First-principles data

Formula, Space group, System, Method, Remark, Result
KHAs2O6, "P2_1/c, No. 14", ε_biax = +2.4% in the (100) plane, GGA-PBE, -, "strain energy per atom 3.356 meV atom⁻¹; average in-plane normal stress (+ tensile, − compressive) 1.711 GPa"
Sn2AsBr, "Pmn2_1, No. 31", "(010) plane strained biaxially by +2%, remaining dimensions unchanged", rev-vdW-DF2, doubtful, electron band mass 0.23 m_0
Re2S3Se, -, two-dimensional (2D) nanosheet, GGA-PBEsol, -, average nearest-neighbor distance ⟨dNN⟩ 2.402 Å; thickness between the outermost atoms 3.410 Å; unit-cell edge length a 3.028 Å; cell length b 5.708 Å; average nearest-neighbor distance at the 6-coordinate Re site 2.433 Å
Pb2ZrTiO6 (PZT 50/50), "Amm2, No. 38", pressurized to 10 GPa, GGA-PBEsol, -, calculated smallest direct gap 2.187 eV